Computed values

PBE predicts that Ni₂TeSe [P-6m2, hexagonal] has a theoretical band gap of 0.00 eV.